r²SCAN predicts that MgRu5Al6 (Immm) has a plasma energy ħω_p of 3.75 eV, an rms Fermi velocity ⟨v_F²⟩^(1/2) of 5.89 ×10⁵ m/s, a bulk resistivity × electron mean free path of 21.7 ×10⁻¹⁶ Ω m², a ħω_p,min of 3.02 eV, a maximum plasma frequency of 4.58 eV and a product of resistivity and electron mean free path along the most favourable axis of 16.7 ×10⁻¹⁶ Ω m².

r²SCAN gives AcAuGa6 (P4/mmm) a plasma energy ħω_p of 4.62 eV, an rms Fermi velocity ⟨v_F²⟩^(1/2) of 8.85 ×10⁵ m/s, a bulk resistivity × electron mean free path of 21.7 ×10⁻¹⁶ Ω m², a ħω_p,min of 3.34 eV, a maximum plasma frequency of 5.14 eV and a product of resistivity and electron mean free path along the most favourable axis of 18.0 ×10⁻¹⁶ Ω m².

r²SCAN gives trigonal C1 Nb1 Sn1 Ti1 (#164) a plasma energy ħω_p of 4.64 eV, an rms Fermi velocity ⟨v_F²⟩^(1/2) of 5.32 ×10⁵ m/s, a bulk resistivity × electron mean free path of 13.1 ×10⁻¹⁶ Ω m², a ħω_p,min of 2.37 eV, a maximum plasma frequency of 5.43 eV and a product of resistivity and electron mean free path along the most favourable axis of 9.64 ×10⁻¹⁶ Ω m².

r²SCAN gives orthorhombic B1 Cu5 Pt6 (#71) a plasma energy ħω_p of 5.08 eV, an rms Fermi velocity ⟨v_F²⟩^(1/2) of 5.32 ×10⁵ m/s, a bulk resistivity × electron mean free path of 11.3 ×10⁻¹⁶ Ω m², a ħω_p,min of 4.65 eV, a maximum plasma frequency of 5.58 eV and a product of resistivity and electron mean free path along the most favourable axis of 9.71 ×10⁻¹⁶ Ω m².

r²SCAN gives tetragonal Al2 Pd5 Y2 Zr1 (#127) a plasma energy ħω_p of 3.76 eV, an rms Fermi velocity ⟨v_F²⟩^(1/2) of 4.02 ×10⁵ m/s, a bulk resistivity × electron mean free path of 15.4 ×10⁻¹⁶ Ω m², a ħω_p,min of 2.90 eV, a maximum plasma frequency of 5.07 eV and a product of resistivity and electron mean free path along the most favourable axis of 9.38 ×10⁻¹⁶ Ω m².

r²SCAN gives monoclinic C4 Hf2 Ti3 (#12) a plasma energy ħω_p of 3.49 eV, an rms Fermi velocity ⟨v_F²⟩^(1/2) of 4.72 ×10⁵ m/s, a bulk resistivity × electron mean free path of 20.0 ×10⁻¹⁶ Ω m², a ħω_p,min of 2.55 eV, a maximum plasma frequency of 4.10 eV and a product of resistivity and electron mean free path along the most favourable axis of 15.4 ×10⁻¹⁶ Ω m².

r²SCAN+rVV10 predicts that monoclinic Ga1 Te4 Zr2 (#12) has a plasma energy ħω_p of 2.83 eV, an rms Fermi velocity ⟨v_F²⟩^(1/2) of 4.93 ×10⁵ m/s, a bulk resistivity × electron mean free path of 31.0 ×10⁻¹⁶ Ω m², a ħω_p,min of 1.91 eV, a maximum plasma frequency of 3.26 eV and a product of resistivity and electron mean free path along the most favourable axis of 23.2 ×10⁻¹⁶ Ω m².

r²SCAN gives tetragonal Ga1 Mn2 Ta1 (#123) a plasma energy ħω_p of 3.07 eV, an rms Fermi velocity ⟨v_F²⟩^(1/2) of 2.99 ×10⁵ m/s, a bulk resistivity × electron mean free path of 16.7 ×10⁻¹⁶ Ω m², a ħω_p,min of 1.41 eV, a maximum plasma frequency of 3.62 eV and a product of resistivity and electron mean free path along the most favourable axis of 12.2 ×10⁻¹⁶ Ω m².

r²SCAN gives Pt2AuZn7 (P3m1) a plasma energy ħω_p of 6.80 eV, an rms Fermi velocity ⟨v_F²⟩^(1/2) of 10.3 ×10⁵ m/s, a bulk resistivity × electron mean free path of 11.5 ×10⁻¹⁶ Ω m², a ħω_p,min of 5.77 eV, a maximum plasma frequency of 7.26 eV and a product of resistivity and electron mean free path along the most favourable axis of 10.2 ×10⁻¹⁶ Ω m².

r²SCAN+rVV10 predicts that LaMgSb3 (Pbcm) has a plasma energy ħω_p of 3.83 eV, an rms Fermi velocity ⟨v_F²⟩^(1/2) of 7.41 ×10⁵ m/s, a bulk resistivity × electron mean free path of 28.9 ×10⁻¹⁶ Ω m², a ħω_p,min of 0.72 eV, a maximum plasma frequency of 5.11 eV and a product of resistivity and electron mean free path along the most favourable axis of 15.0 ×10⁻¹⁶ Ω m².

r²SCAN gives monoclinic Au7 Ca3 Ge4 (#12) a plasma energy ħω_p of 3.66 eV, an rms Fermi velocity ⟨v_F²⟩^(1/2) of 5.70 ×10⁵ m/s, a bulk resistivity × electron mean free path of 22.2 ×10⁻¹⁶ Ω m², a ħω_p,min of 2.79 eV, a maximum plasma frequency of 4.75 eV and a product of resistivity and electron mean free path along the most favourable axis of 12.9 ×10⁻¹⁶ Ω m².

r²SCAN gives tetragonal Ca1 Ga1 Pt2 Zn1 (#119) a plasma energy ħω_p of 5.94 eV, an rms Fermi velocity ⟨v_F²⟩^(1/2) of 8.44 ×10⁵ m/s, a bulk resistivity × electron mean free path of 12.3 ×10⁻¹⁶ Ω m², a ħω_p,min of 5.94 eV, a maximum plasma frequency of 5.96 eV and a product of resistivity and electron mean free path along the most favourable axis of 12.0 ×10⁻¹⁶ Ω m².

r²SCAN gives monoclinic Ni2 Pd3 Pt2 (#12) a plasma energy ħω_p of 4.46 eV, an rms Fermi velocity ⟨v_F²⟩^(1/2) of 3.58 ×10⁵ m/s, a bulk resistivity × electron mean free path of 11.3 ×10⁻¹⁶ Ω m², a ħω_p,min of 4.32 eV, a maximum plasma frequency of 4.54 eV and a product of resistivity and electron mean free path along the most favourable axis of 10.2 ×10⁻¹⁶ Ω m².

r²SCAN predicts that monoclinic La8 Pt2 Rh3 (#12) has a plasma energy ħω_p of 1.98 eV, an rms Fermi velocity ⟨v_F²⟩^(1/2) of 2.50 ×10⁵ m/s, a bulk resistivity × electron mean free path of 34.3 ×10⁻¹⁶ Ω m², a ħω_p,min of 1.74 eV, a maximum plasma frequency of 2.21 eV and a product of resistivity and electron mean free path along the most favourable axis of 28.7 ×10⁻¹⁶ Ω m².

r²SCAN predicts that tetragonal Ag1 Cu1 Zr2 (#99) has a plasma energy ħω_p of 4.58 eV, an rms Fermi velocity ⟨v_F²⟩^(1/2) of 5.16 ×10⁵ m/s, a bulk resistivity × electron mean free path of 12.4 ×10⁻¹⁶ Ω m², a ħω_p,min of 4.22 eV, a maximum plasma frequency of 4.76 eV and a product of resistivity and electron mean free path along the most favourable axis of 11.4 ×10⁻¹⁶ Ω m².

r²SCAN gives In2Ti3S6 (P-1) a plasma energy ħω_p of 1.27 eV, an rms Fermi velocity ⟨v_F²⟩^(1/2) of 2.24 ×10⁵ m/s, a bulk resistivity × electron mean free path of 71.3 ×10⁻¹⁶ Ω m², a ħω_p,min of 0.56 eV, a maximum plasma frequency of 2.02 eV and a product of resistivity and electron mean free path along the most favourable axis of 29.5 ×10⁻¹⁶ Ω m².

r²SCAN gives cubic Al16 Pt7 Zr6 (#225) a plasma energy ħω_p of 2.70 eV, an rms Fermi velocity ⟨v_F²⟩^(1/2) of 3.60 ×10⁵ m/s and a bulk resistivity × electron mean free path of 29.4 ×10⁻¹⁶ Ω m².

r²SCAN gives monoclinic Fe5 Ge3 (#15) a plasma energy ħω_p of 3.59 eV, an rms Fermi velocity ⟨v_F²⟩^(1/2) of 3.63 ×10⁵ m/s, a bulk resistivity × electron mean free path of 17.9 ×10⁻¹⁶ Ω m², a ħω_p,min of 3.32 eV, a maximum plasma frequency of 3.79 eV and a product of resistivity and electron mean free path along the most favourable axis of 16.4 ×10⁻¹⁶ Ω m².

r²SCAN predicts that orthorhombic In9 Ni4 Sm11 (#65) has a plasma energy ħω_p of 2.39 eV, an rms Fermi velocity ⟨v_F²⟩^(1/2) of 3.12 ×10⁵ m/s, a bulk resistivity × electron mean free path of 30.2 ×10⁻¹⁶ Ω m², a ħω_p,min of 1.70 eV, a maximum plasma frequency of 3.36 eV and a product of resistivity and electron mean free path along the most favourable axis of 15.8 ×10⁻¹⁶ Ω m².

r²SCAN gives orthorhombic Ba1 P1 Rh1 (#64) a plasma energy ħω_p of 2.29 eV, an rms Fermi velocity ⟨v_F²⟩^(1/2) of 2.45 ×10⁵ m/s, a bulk resistivity × electron mean free path of 26.8 ×10⁻¹⁶ Ω m², a ħω_p,min of 1.65 eV, a maximum plasma frequency of 2.59 eV and a product of resistivity and electron mean free path along the most favourable axis of 22.7 ×10⁻¹⁶ Ω m².

r²SCAN+rVV10 gives tetragonal Bi1 Ca1 Mg1 (#139) a plasma energy ħω_p of 1.96 eV, an rms Fermi velocity ⟨v_F²⟩^(1/2) of 4.77 ×10⁵ m/s, a bulk resistivity × electron mean free path of 62.9 ×10⁻¹⁶ Ω m², a ħω_p,min of 1.85 eV, a maximum plasma frequency of 2.17 eV and a product of resistivity and electron mean free path along the most favourable axis of 53.9 ×10⁻¹⁶ Ω m².

r²SCAN predicts that hexagonal Al3 Nb1 Ti3 (#176) has a plasma energy ħω_p of 1.97 eV, an rms Fermi velocity ⟨v_F²⟩^(1/2) of 2.35 ×10⁵ m/s, a bulk resistivity × electron mean free path of 31.3 ×10⁻¹⁶ Ω m², a ħω_p,min of 1.87 eV, a maximum plasma frequency of 2.15 eV and a product of resistivity and electron mean free path along the most favourable axis of 25.8 ×10⁻¹⁶ Ω m².

r²SCAN gives Ti4Ir5Cu (P4/mmm) a plasma energy ħω_p of 3.91 eV, an rms Fermi velocity ⟨v_F²⟩^(1/2) of 3.58 ×10⁵ m/s, a bulk resistivity × electron mean free path of 12.2 ×10⁻¹⁶ Ω m², a ħω_p,min of 1.05 eV, a maximum plasma frequency of 4.73 eV and a product of resistivity and electron mean free path along the most favourable axis of 8.36 ×10⁻¹⁶ Ω m².

r²SCAN+rVV10 predicts that rhombohedral Ga1 In1 Mn1 S4 (#160) has a plasma energy ħω_p of 0.91 eV, an rms Fermi velocity ⟨v_F²⟩^(1/2) of 2.02 ×10⁵ m/s, a bulk resistivity × electron mean free path of 152 ×10⁻¹⁶ Ω m², a ħω_p,min of 0.37 eV, a maximum plasma frequency of 1.08 eV and a product of resistivity and electron mean free path along the most favourable axis of 106 ×10⁻¹⁶ Ω m².

r²SCAN+rVV10 predicts that monoclinic Ce2 Cs2 Pu1 S6 (#12) has a plasma energy ħω_p of 0.15 eV, an rms Fermi velocity ⟨v_F²⟩^(1/2) of 0.14 ×10⁵ m/s, a bulk resistivity × electron mean free path of 301 ×10⁻¹⁶ Ω m², a ħω_p,min of 0.02 eV, a maximum plasma frequency of 0.21 eV and a product of resistivity and electron mean free path along the most favourable axis of 164 ×10⁻¹⁶ Ω m².

r²SCAN gives orthorhombic Mg3 Rh2 Si3 (#62) a plasma energy ħω_p of 2.90 eV, an rms Fermi velocity ⟨v_F²⟩^(1/2) of 3.74 ×10⁵ m/s, a bulk resistivity × electron mean free path of 23.6 ×10⁻¹⁶ Ω m², a ħω_p,min of 2.63 eV, a maximum plasma frequency of 3.15 eV and a product of resistivity and electron mean free path along the most favourable axis of 21.0 ×10⁻¹⁶ Ω m².

r²SCAN predicts that orthorhombic Au2 Ca1 (#74) has a plasma energy ħω_p of 5.22 eV, an rms Fermi velocity ⟨v_F²⟩^(1/2) of 8.75 ×10⁵ m/s, a bulk resistivity × electron mean free path of 16.4 ×10⁻¹⁶ Ω m², a ħω_p,min of 4.50 eV, a maximum plasma frequency of 5.85 eV and a product of resistivity and electron mean free path along the most favourable axis of 13.0 ×10⁻¹⁶ Ω m².

r²SCAN gives tetragonal Co1 Ga1 In1 La2 (#123) a plasma energy ħω_p of 3.36 eV, an rms Fermi velocity ⟨v_F²⟩^(1/2) of 4.65 ×10⁵ m/s, a bulk resistivity × electron mean free path of 22.1 ×10⁻¹⁶ Ω m², a ħω_p,min of 2.80 eV, a maximum plasma frequency of 3.61 eV and a product of resistivity and electron mean free path along the most favourable axis of 19.2 ×10⁻¹⁶ Ω m².

r²SCAN gives Li7CuSi2 (Pnma) a plasma energy ħω_p of 2.23 eV, an rms Fermi velocity ⟨v_F²⟩^(1/2) of 3.99 ×10⁵ m/s, a bulk resistivity × electron mean free path of 43.0 ×10⁻¹⁶ Ω m², a ħω_p,min of 1.40 eV, a maximum plasma frequency of 3.10 eV and a product of resistivity and electron mean free path along the most favourable axis of 24.7 ×10⁻¹⁶ Ω m².

r²SCAN gives monoclinic Al13 Os4 (#12) a plasma energy ħω_p of 3.08 eV, an rms Fermi velocity ⟨v_F²⟩^(1/2) of 4.46 ×10⁵ m/s, a bulk resistivity × electron mean free path of 25.2 ×10⁻¹⁶ Ω m², a ħω_p,min of 1.76 eV, a maximum plasma frequency of 4.60 eV and a product of resistivity and electron mean free path along the most favourable axis of 12.5 ×10⁻¹⁶ Ω m².

r²SCAN gives orthorhombic Cu5 Si2 Sr1 (#71) a plasma energy ħω_p of 5.49 eV, an rms Fermi velocity ⟨v_F²⟩^(1/2) of 7.05 ×10⁵ m/s, a bulk resistivity × electron mean free path of 11.9 ×10⁻¹⁶ Ω m², a ħω_p,min of 4.62 eV, a maximum plasma frequency of 5.94 eV and a product of resistivity and electron mean free path along the most favourable axis of 10.4 ×10⁻¹⁶ Ω m².

r²SCAN predicts that monoclinic Cu1 In1 Ti3 (#12) has a plasma energy ħω_p of 1.49 eV, an rms Fermi velocity ⟨v_F²⟩^(1/2) of 1.79 ×10⁵ m/s, a bulk resistivity × electron mean free path of 43.1 ×10⁻¹⁶ Ω m², a ħω_p,min of 1.37 eV, a maximum plasma frequency of 1.68 eV and a product of resistivity and electron mean free path along the most favourable axis of 35.7 ×10⁻¹⁶ Ω m².